formula, functional, remark, ΔE_sub of O relative to the most stable O state there [eV], excess energy of O on an interstitial site over the most favorable O configuration there [eV]
O diffusion in the W bulk, PBEsol, the same calculation in r2SCAN missed its lab check, 0.25, 0.00